## Sc4Al3GaO12 [P-1]
r²SCAN+rVV10 results
energy of formation: -3.48 eV per atom

## Ta9Sn2Pb [C2/m], -1.2% biaxial strain in the (100) plane
PET-OMAD-S (machine-learned potential) results
energy relative to the unstrained cell: 3.487 meV/atom
mean in-plane stress, positive in tension: -2.088 GPa

## tetragonal NiCoLaAs2 [No. 119], ε = -3% along [001], all other strain components zero
HSE results
remark: doubtful
lowest optical phonon at the zone centre (negative if imaginary): 90.03 cm⁻¹

## ScNiMg [P-62m]
HSE results
computed band gap: 0.00 eV

## monoclinic AgCaO2 [No. 12]
HSE results
volume: 13.6 Å³ per atom

## HfIr2In [I4/mmm]
OFR2 results
density of states within about 0.2 eV of the Fermi level: 0.223 states/eV per atom
mean Fermi velocity: 8.894 10⁵ m/s

## rhombohedral In7PAs6 [No. 160], P = 8 GPa
r²SCAN results
lattice constant a: 4.150 Å
lattice constant c: 71.15 Å
density: 6.029 g/cm³
mean distance to the nearest neighbour: 2.535 Å
shortest distance from As to its first shell of neighbours: 2.547 Å
longest distance from As to its first shell of neighbours: 2.555 Å

## monoclinic Bi4InTl3Ba4 [No. 8]
optPBE-vdW results
computed band gap: 0.75 eV